Simulation summary

Crystal & Space group & Functional & Remark & Result \\
\hline
orthorhombic Al2AuTb & Cmcm, No. 63 & r²SCAN & 4f moments left out & magnetic moment 0.00 μ_B/atom \\
AlCo$_{2}$Fe$_{2}$ (0001) surface & R$\bar{3}$m & r²SCAN & - & γ$_{surf}$ 2.70 J m-2 \\
HfIrZr & Pnma & r²SCAN & - & bulk modulus K 151 GPa \\
rutile MoO2 & P42/mnm & r2SCAN+U+rVV10 & - & largest site-resolved magnetic moment 1.23 μB; μ_0M_s 0.68 T; modulus of the electron spin polarization P(E$_{F}$) 100 %; FM stabilisation energy against the most favourable competing order 98 meV per magnetic atom \\